Simulation summary

| Formula | System | Functional | Remark | Result |
|---|---|---|---|---|
| TiN(111), with a full layer of O in the places of the next N, and H on one O in three | C atom (in C5H9N2, which has no bond to the surface; bonded to 3 H and N; one of 2 alike) of reacted 1,3-dimethylimidazol-2-ylidene (turned into C5H9N2 (with H from the slab, with no bond to the surface)), coverage 1.08 per nm² | PBEsol ΔSCF on r2SCAN+rVV10 geometries | not checked against measurements; an idealized termination; other products may be lower; the hole is probably overscreened in this small cell; a charge-transfer final state, so the main line may lie higher | core-level C 1s binding-energy shift (relative to C bonded to 3 H and N in gaseous IMe, after adding the adsorbate-free surface's work function) -0.59 eV |
| IrSi(011) slab with one N atom substituted at the Ir site 0.6 Å below its Si-terminated surface | unit cell with b < a < c, N leaves the site during geometry optimization | RPBE on rescaled rev-vdW-DF2 geometries | the same calculation in rev-vdW-DF2 missed its lab check on pure metals; reference state: a whole plane shifted sideways, so it may depend on the slab's size | E_seg (vs. equivalent site 3.5 Å deep, negative when this site is preferred) -0.16 eV |